First-principles data

At the mBEEF level, an Al₅Rh₆Ti(010) slab [No. 65] (film 19.0 angstroms in thickness) (remark: doubtful: it includes the strain energy of another functional's geometry) shows a surface formation energy of 1.87 J m⁻².

According to PET-OMAD-S (machine-learned potential), Ta substituting for Hf in HfGe2 [P3212] (1 in 9) has a substitution energy E_sub of 0.62 eV.